barium platinum sulfide Ba8Pt3S in R-3m by r²SCAN+rVV10 → net magnetization 0.02 Bohr magnetons per atom
Sr2Au2Al intermetallic in C2/c by r2SCAN → electric field gradient V_zz at Au 26.0 ×10²¹ V/m², Au quadrupolar asymmetry parameter η_Q 0.19
germanium dioxide (10-10) [P3121] deposited on molybdenum diselenide (0001) [P63/mmc] by r²SCAN+rVV10 with HSE06 band edges → valence band step from MoSe2 to GeO2 -4.21 eV, conduction band step from MoSe2 to GeO2 -0.17 eV
calcium manganese chloride CaMn2Cl6 in C2/m by r²SCAN+U+rVV10 → Mn atomic magnetic moment μ(Mn) 4.50 μB
C14H13NO in Pc by r²SCAN+rVV10 shifted to the HSE06 gap → Abbe no. 7.0
ZnBe3Se4 in P-43m by r2SCAN (remark: signs depend on the cell's orientation) → linear electrooptic coefficient r41 (ionic term) 0.47 pm/V
BaCuF6 in R-3m by HSE06 → calculated E_gap 0.99 eV
aluminum nitride AlN in R3m by r2SCAN → powder d_eff 0.71 pm/V, maximum SHG coefficient d for parallel pump and harmonic polarizations 1.53 pm/V, Miller's delta 0.020 pm/V
Sc2AuZn2 intermetallic in I4mm, Au-197 Moessbauer spectrometry by r2SCAN → electric quadrupole splitting at the gold nucleus -1.78 mm/s, electric field gradient V_zz at Au -16.8 ×10²¹ V/m², Au quadrupolar asymmetry parameter η_Q 0.00
ordered CoSb0.5As0.5 in Pmmn by r²SCAN + SOC → magnetocrystalline anisotropy K 0.30 MJ/m³, magnetic anisotropy ΔE 0.056 meV per magnetic atom
Sc2VAl3 intermetallic in R-3m by r2SCAN → mean V spin magnetic moment including the spin polarization it induces 3.34 μB
titanium tin selenide TiSnSe in P4/nmm by r2SCAN → stiffness coefficient c44 19.8 GPa
strontium manganese vanadium oxide SrMn2V2O8 in I41cd by r2SCAN → Néel point 70 K, magnetic transition temperature (MFA) 268 K, Weiss constant θ -271 K, spin wave (SW) bandwidth W_SW 27 meV, maximum magnon velocity 8.5 km s⁻¹, slowest spin-wave velocity v_sw 3.8 km s⁻¹
AuGeP in C2 by r2SCAN → rms displacement of P along the a axis at 298 K 0.082 Å, root-mean-square displacement of phosphorus atoms along b at 298 K 0.069 Å, rms thermal displacement of P atoms parallel to c at 298 K 0.067 Å
La2FeRhSi2 in P-4m2 by r2SCAN (remark: The state that began with all its spins parallel has lost its moments, and lies 21 meV per spin above this order in r2SCAN, which is far less than parallel spins do in the model. So its spins don't follow the model, and none of these values can be relied on) → slowest spin-wave velocity v_sw 43 km s⁻¹
Fm-3m Mg2Ge(111) on Fd-3m Si(111) by r²SCAN+rVV10 → W_sep 1.35 J/m2, interface dipole -1.75 eV